[HSE06] Co4Al3Si (space group P4/mmm): DOS within ~0.2 eV of EF = 0.259 states/eV per atom, spin polarization around the Fermi energy = 17.31 %, largest local magnetic moment (spin contribution) = 0.877 μB
[rSCAN] HfTaNbCu (space group #216): DOS within ~0.2 eV of EF = 0.782 states/eV per atom, Fermi-surface average of vF = 3.651 10⁵ m/s